First-principles data

| crystal | space group | system | functional | result |
|---|---|---|---|---|
| B4 MgSe | - | (0001) in-plane biaxial strain of +2% | GLLB-SC | harmonic average of the effective mass of holes over crystal directions 0.585 m0 |
| K1 Se2 Y1 | R-3m | - | PET-OMAD-S (machine-learned potential) | compression modulus 39 GPa |
| Nb2WCN2 | P3m1 | - | r²SCAN | compression modulus 347 GPa |
| Li1 Pb2 Sn1 | Fm-3m | - | rev-vdW-DF2 | density of states within about 0.2 eV of the Fermi energy 0.632 states/eV per atom; average electron speed at the Fermi level 7.483 10⁵ m/s |